First-principles data

r2SCAN gives SrZrSe3 (Pnma) (+0.5% uniaxial strain along [001]) a m_h* (harmonic average over directions) of 0.404 m0, a strain energy per atom of 0.109 meV per atom and a uniaxial stress (tension positive) of 0.295 GPa.